When orthorhombic Pt-Ti-Al compound Pt5Ti2Al7 in Cmmm is calculated with DFT-r2SCAN, the DOS within ~0.4 eV of E_F is 0.401 states/eV per atom.
When monoclinic Y-In compound YIn4 in P21/m is calculated with DFT-r2SCAN (remark: without LO-TO splitting), the highest optical phonon frequency at Γ is 158 cm^-1.
When tetragonal sodium lanthanum titanate (NaLaTi2O6) in P4/mmm (under an applied pressure of 10 GPa) is calculated with DFT-r2SCAN, the volume strain ε_V is -4.534 %.
When a sheet of Sn2SSe (+2.25% biaxial strain in its plane) is calculated with DFT-PBEsol, the computed lowest direct bandgap is 1.093 eV.
When Zn3Sn3Se5Te in C2/m is calculated with PET-OMAD-S (machine-learned potential), the volume per atom is 23.1 Å^3/atom.
We ran WC on tetragonal Mn-Mo compound MnMo7 in P4/mmm and found that its net magnetic moment μ is 0.15 μB/atom.
When trigonal barium iron rhodium oxide (BaFeRhO6) in P312 (under an applied pressure of 1.5 GPa) is calculated with PBEsol+DMFT, the computed band-gap energy is 0.00 eV.
We ran DFT-HSE06 on trigonal As3 Ga1 In7 P5 in P3m1 and found that its computed band-gap energy is 0.89 eV.
We ran PET-MAD-S 1.6 (machine-learned potential) on cubic molybdenum antimonide (Mo3Sb) in Pm-3n (+3% biaxial strain parallel to (001)) and found that its volume per atom is 17.3 Å^3/atom.
When an ultrathin sheet of Br2 Co1 Cr1 S2 (uniaxially strained by -1% along a shortest lattice vector) is calculated with DFT-PBEsol, the ionization potential (IP) is 5.62 eV.
When MgIn2Se4 in P-42m is calculated with DFT (LDA), the volume per atom is 26.9 Å^3/atom.
When UAsTe in P4/nmm (+1.5% biaxial strain in the (001) plane) is calculated with DFT-r2SCAN (remark: doubtful), the lowest ω_opt(Γ) (< 0 if imaginary) is 50.03 cm^-1.